We ran PBEsol on r²SCAN geometries on substitutional Co in cubic Au (space group Fm-3m) (remark: not checked against measurements) and found that its Co defect formation energy (reference: elemental bulk Co) is 0.88 eV.

We ran DFT-r2SCAN on a Zn atom (bonded to 3 O and 1 H; to 4 O without the defect; 1.90 Å from the defect) at an O vacancy holding one H (charge +1; as H on metal; the missing O was bonded to 4 Zn; nearest metals Zn at 1.9 Å, Zn at 2.0 Å, Zn at 2.0 Å, Zn at 3.0 Å and Zn at 3.5 Å) in amorphous In-Zn-O with In:Zn = 1:3 (remark: such values missed their lab check; a learned potential made the glass) and found that its ⁶⁷Zn quadrupole coupling constant (C_Q) is -17.2 MHz and its asymmetry parameter of the nuclear quadrupole interaction is 0.56.

When a Bi-for-Si substitution in orthorhombic TiSi2 (space group Cmcm) (most stable of the symmetry-inequivalent sites, chemical-potential limits from the pure elements or the onset of spontaneous vacancies, other compounds neglected) is calculated with PBEsol on r²SCAN geometries (remark: not checked against measurements), the dissolution energy of Bi from bulk Bi (Ti-rich) is 2.00 eV and the dissolution energy of Bi from bulk Bi (Si-rich) is 3.01 eV.

When Sb interstitial migration in tetragonal Mo2N (space group I41/amd) is calculated with DFT-r2SCAN (remark: not checked against measurements; the host's order may not be its lowest; the perfect host can distort, which makes this less sure; the ideal crystal is unstable in this method), the activation energy for migration in three dimensions is 1.54 eV and the dissolution energy of Sb at the rate-limiting saddle point (reference: bulk antimony) is 8.92 eV.

When SiH3CH3* ⟶ CH3* + SiH3* on Ni/Si-terminated NiSi(111) with an iPr-amd areal density of 1.3 per nm² (1.54 nm² cell, iPr-amd: N,N'-diisopropylacetamidinate) is calculated with rev-vdW-DF2 (remark: this method missed its lab check on clean surfaces' barriers; the clean surface was searched harder than the layer; only an estimate, as no saddle converged; the clean surface's cell may differ in width; it binds differently on the clean surface), the transition-state destabilisation relative to the clean surface, both energies referenced to the gas (positive = less stable) is -0.15 eV.

We ran RPBE on r²SCAN geometries on dissolved Au in Mo3Si (space group Pm-3n) (rich limits set by the pure elements or spontaneous vacancies, ignoring other compounds) (remark: not checked against measurements) and found that its equilibrium Ea for interstitial diffusion from the ground-state site, Mo-rich is 7.62 eV and its equilibrium Ea for interstitial diffusion from the ground-state site, Si-rich is 6.40 eV.

We ran DFT-PBEsol on a single Co adatom on Cu(111) with both in-plane lattice constants reduced by 3% (remark: not checked against measurements) and found that its adatom migration barrier for hopping in the most favorable direction is 0.020 eV.

When an O atom (bonded to 2 Si of the surface; one of 3 alike) of reacted O3 (split into 3 × O (on Si)) on adsorbate-free (100) surface of Si0.5Ge0.5 with p(2×2)-ordered tilted dimers (adsorbed at an areal density of 0.82/nm²) is calculated with PBEsol ΔSCF on r²SCAN+rVV10 geometries (remark: one random arrangement of the alloy; other products may be lower), the O 1s binding energy (referenced to the vacuum level of the adsorbate-free surface, calibrated to one measured line) is 536.06 eV.

When Ni(dmap)2 adsorbed on Al/Ni-terminated NiAl(110) precovered with 1.2 dmap per nm² (1.64 nm² cell, dmap: 1-dimethylamino-2-propoxide) is calculated with RPBE//rev-vdW-DF2 (remark: the same calculation in rev-vdW-DF2 missed its lab check on clean surfaces; the layer has a lower arrangement that the search missed; the search may have missed a lower arrangement of the layer), the surface binding energy of the adsorbate, Eb (negative if bound) is 0.93 eV and the change in adsorbate binding energy from the clean surface (positive = weakened, negative = strengthened) is 1.22 eV.

We ran DFT-HSE06 on the complex formed by a vacant N site and a Hf-for-Si substitution in beta-Si3N4 (N site type: 3 × Si at mean 1.73 Å, spin polarization 0 μB at q = -1 and 1 μB at q = -2, metastable minimum used for q = -2) and found that its (-/2-) charge transition level above the VBM is 5.00 eV and its (-/2-) charge transition level below the CBM is 0.77 eV.

When an O atom (bonded to 2 In and 2 Zn; 3.75 Å from the defect) at an O vacancy holding two H (charge +2; as one H on metal and a hydroxyl; the missing O was bonded to 4 In; nearest metals In at 1.9 Å, In at 2.0 Å, In at 2.4 Å, In at 2.6 Å and In at 3.3 Å) in amorphous In-Zn-O with In:Zn = 2:1 is calculated with DFT-r2SCAN (remark: such values missed their lab check; a learned potential made the glass; includes a lasting rearrangement of the glass; the sign means little, as η is near 1), the ¹⁷O QCC (C_Q) is -4.12 MHz and the asymmetry parameter of the nuclear quadrupole interaction is 0.97.

We ran HSE06 (partly with r²SCAN force constants) + T-matrix and Boltzmann transport on a Br-for-O substitution in monoclinic Ga2O3 (O site (CN = 3, two octahedral Ga neighbors), defect charge +1, defect density 1e20 cm^-3, carrier scattering of phonons excluded, mean over crystal directions) (remark: the same calculation in r2SCAN missed its lab check on dopants that give free carriers; the defect's scattering is probably a little low; probably a little high, from the phonon mesh) and found that its relative decrease in lattice thermal conductivity κL at 300 K is 17 % and its increase in inverse thermal conductivity at 300 K is 12 m K/kW.

When an O atom (bonded to 2 Ga; to 1 In and 2 Ga without the defect; 3.68 Å from the defect) at interstitial H (charge +1; as a hydroxyl; nearest metals Ga at 2.4 Å, Ga at 2.5 Å, Ga at 2.7 Å, Ga at 2.7 Å and In at 3.5 Å) in amorphous In-Ga-O with In:Ga = 1:5 is calculated with LAK on r²SCAN geometries (remark: such values missed their lab check; a learned potential made the glass; includes a lasting rearrangement of the glass; the sign means little, as η is near 1), the ¹⁷O QCC (C_Q) is -4.52 MHz.

When gaseous CuCl(OH) (name: chloro(hydroxo)copper) is calculated with G0W0@ωB97X-D3(BJ)//ωB97X-D3(BJ) (remark: not checked against measurements), the IE of occupied level 13, numbered from the top with degenerate levels merged is 13.9 eV, the IE of occupied level 14, numbered from the top with degenerate levels merged is 14.1 eV, the IE of occupied level 15, numbered from the top with degenerate levels merged is 14.7 eV, the IE of occupied level 16, numbered from the top with degenerate levels merged is 15.1 eV, the IE of occupied level 17, numbered from the top with degenerate levels merged is 15.3 eV and the IE of occupied level 18, numbered from the top with degenerate levels merged is 17.6 eV.

We ran HSE06 on r²SCAN geometries on an O atom (bonded to 1 Ga and 2 Zn; to 2 Ga and 2 Zn without the defect; 2.65 Å from the defect) at an O vacancy (charge +2; the missing O was bonded to 3 Ga and 1 Zn; nearest metals Ga at 1.9 Å, Ga at 2.3 Å, Zn at 2.5 Å, Ga at 2.8 Å and Ga at 3.0 Å) in amorphous Ga-Zn-O with Ga:Zn = 5:1 (remark: such values missed their lab check; a learned potential made the glass; includes a lasting rearrangement of the glass) and found that its ¹⁷O QCC (C_Q) is 5.55 MHz.

We ran HSE06 on r²SCAN geometries on an O atom (bonded to 1 In, 1 Ga and 2 Zn; 2.91 Å from the defect) at an O vacancy (charge +2; the missing O was bonded to 2 In, 1 Ga and 1 Zn; nearest metals Zn at 2.3 Å, Ga at 2.3 Å, In at 2.4 Å, In at 2.4 Å and Zn at 3.7 Å) in InGaZnO4 quenched into the amorphous state at 3 K ps⁻¹ (remark: such values missed their lab check; a learned potential made the glass) and found that its ¹⁷O QCC (C_Q) is -2.58 MHz.

We ran ωB97M-V//ωB97X-D3(BJ) on the gas-phase silylation reaction Sc(N(CH3)2)3 + SiH4 → Sc(N(CH3)2)2(SiH3) + HN(CH3)2 (remark: not checked against measurements; the saddle lies below the separated products) and found that its enthalpic barrier at 298 K from infinitely separated reactants along the singlet reaction path is 51.1 kJ mol⁻¹.

We ran rev-vdW-DF2 on the reaction Ir(MeCp)(cod)* → Ir(MeCp)* + cod* on Ir(211) precovered with 7.7 O per nm² (1.82 nm² cell, cod: 1,5-cyclooctadiene) (remark: this method missed its lab check on clean surfaces' barriers; DFT didn't follow the whole path; it binds differently on the clean surface; the clean surface's value is doubtful) and found that its transition-state destabilisation relative to the clean surface, both energies referenced to the gas (positive = less stable) is 2.42 eV.

We ran RPBE on Si at the coincidence interface of Ir(111) with N-terminated wurtzite AlN(000-1) (one solute atom per 0.77 nm², matched at 4:3 surface cells, rotated by 30°, AlN strained by 1% and 1%) (remark: not checked against measurements; an idealized interface, with no sites tried inside the AlN) and found that its min E_seg vs. substitutional solute in bulk Ir (E_seg < 0: segregation favored) is -1.11 eV.

When an O atom (bonded to 4 In at 2.07 to 2.38 Å) in amorphous In-Ga-O with In:Ga = 3:1 (non-defective cell, melt-quench realization 7) is calculated with DFT-r2SCAN (remark: such values missed their lab check; a learned potential made the glass), the ¹⁷O QCC (C_Q) is -3.89 MHz and the asymmetry parameter of the nuclear quadrupole interaction is 0.59.

We ran G0W0@ωB97X-D3(BJ)//ωB97X-D3(BJ) on gaseous Si(OH)3(OMe) (name: trihydroxy(methoxy)silane) (remark: not checked against measurements) and found that its IE of occupied level 11, numbered from the top with degenerate levels merged is 22.8 eV, its IE of occupied level 12, numbered from the top with degenerate levels merged is 31.4 eV and its IE of occupied level 13, numbered from the top with degenerate levels merged is 32.4 eV.

When Be on C's site in TaC (space group Fm-3m) (rich limits set by the pure elements or spontaneous vacancies, ignoring other compounds) is calculated with RPBE on r²SCAN geometries (remark: not checked against measurements), the dissolution energy of Be from bulk Be (Ta-rich) is 1.35 eV and the dissolution energy of Be from bulk Be (C-rich) is 1.77 eV.

We ran r²SCAN+rVV10 on layered hexagonal phase of AlN containing calcium at 25% and tin at 25% of the cation sites, constrained to stay flat (zero external stress, random alloy modelled by one Al24Ca12Sn12N48 SQS) (remark: not checked against measurements) and found that its lattice parameter a is 3.566 Å and its lattice constant c is 4.525 Å.

When an O atom (bonded to 3 In and 1 Ga at 1.88 to 2.49 Å) in amorphous mixed oxide of indium, gallium and zinc in the atomic proportions 5:1:3 (non-defective cell, melt-quench realization 5) is calculated with DFT-r2SCAN (remark: such values missed their lab check; a learned potential made the glass), the ¹⁷O QCC (C_Q) is 2.54 MHz and the asymmetry parameter of the nuclear quadrupole interaction is 0.85.

When a Co-for-Zn substitution in cubic ordered Mg0.25Zn0.75Se (space group P-43m) (ordered compound, μi set to the pure elements) is calculated with DFT-HSE06 (remark: a hybrid suits this metal reservoir poorly; not checked against measurements), the midgap formation energy is 0.22 eV, the favoured charge state with the Fermi energy at the middle of the band gap is 0.00 e and the E_f(q = 0, EF = E_VBM) is 0.22 eV.

When Ir(Me-amd)(CO) adsorbed on Si-terminated IrSi(011) (axes b < a < c) precovered with 15.3 Si per nm² (1.57 nm² cell, Me-amd: N,N'-dimethylacetamidinate) is calculated with rev-vdW-DF2 (remark: the surface itself rearranges; the layer is metastable), the r(C–O) within the adsorbate is 1.16 Å.

When an O atom (neighbours Zn at 1.95 Å (which has 3 O), Zn at 1.97 Å (4 O), Zn at 2.05 Å (4 O), Zn at 2.10 Å (4 O); 2.95 Å from the defect) at an O vacancy holding one H (charge +1; as H on metal; the missing O was bonded to 2 Ga and 1 Zn; nearest metals Ga at 1.9 Å, Ga at 2.0 Å, Zn at 2.6 Å, Zn at 3.0 Å and Zn at 3.4 Å) in amorphous Ga-Zn-O with Ga:Zn = 1:5 is calculated with HSE06 ΔSCF on r²SCAN geometries (remark: not checked against measurements; a learned potential made the glass; without the cell's charged background, about 0.2 eV higher per unit of positive charge), the XPS chemical shift ΔEb of the O 1s level relative to its mean in the defect-free film is 0.28 eV.

We ran r²SCAN on r²SCAN+rVV10 geometries on a Ti atom (in C4H13N2OTi; bonded to O and 2 N, and to 2 O of the surface) of the adsorbed product of the step O-Ti(NMe2)3* + H2O → O-Ti(NMe2)2(OH)* + HNMe2 (earlier: Ti(NMe2)4 binds at O-H and loses NMe2 as HNMe2) on (0001) face of hexagonal-phase La2O3 after hydroxylation, with OH at an areal density of 10.0 nm⁻² (adsorbed at an areal density of 0.83/nm²) (remark: one of several forms of this termination; the surface is metastable, as it has a lower form; the product may have lower forms) and found that its Bader atomic charge q(Ti) in the electronic ground state is 2.16 e.

We ran PBEsol ΔSCF on r²SCAN+rVV10 geometries on a surface O atom (bonded to H and Sn, and to Ga of the adsorbate; donating an H bond to O; 0.1 Å above the adsorbate-free surface's top heavy atom) beside the adsorbed product of the step O-GaMe2* + H2O → O-GaMe(OH)* + CH4 (earlier: GaMe3 binds at O-H and loses Me as CH4) on hydroxylated rutile SnO2(110) slab, 4.7 terminal OH and 4.7 μ-OH per nm² (adsorbed at an areal density of 0.78/nm²) (remark: its lab check passed, but had no case like this; the product may have lower forms) and found that its O 1s binding energy (referenced to the vacuum level of the adsorbate-free surface, calibrated to one measured line) is 537.37 eV and its O 1s relative binding energy (substrate line set to zero) is 1.43 eV.

We ran PBE0-D3(BJ)/SMD//B3LYP-D4 on the breaking of the Si–N bond by two molecules of aqueous HF in a Si(NHSiH3)(OH)2-NHSiH3 cluster representing silicon nitride (3 extra explicit H2O, [preassociated etchant] = 1 M, associative mechanism) (remark: this method missed its lab check; ωB97M-V's Si-N barriers are far below those from measured etch rates) and found that its largest free energy barrier at 25 °C measured from the reactants or any preceding minimum is 49.1 kJ mol⁻¹ and its log₁₀(k_TST/s⁻¹) per bond (25 °C, [preassociated etchant] = 1 M) is 4.2.

When interstitial Co in amorphous As2Se3 (q = -1, midgap Fermi level, mean over the most stable site in each supercell) is calculated with HSE06 on r²SCAN geometries (remark: not checked against measurements; a learned potential made the glass; the guest binds to a flaw of the glass in some cells), the dissolution energy with respect to a free Co atom is -3.70 eV.

When solid Li2(diglyme)(hfac)2(H2O) (molecular crystal, P-1, Z = 2 (primitive cell), ordered model of the disordered structure) is calculated with rev-vdW-DF2 (remark: this method missed its lab check on differences between like compounds), the zero-point energy difference (gas − solid) is -8.7 kJ mol⁻¹.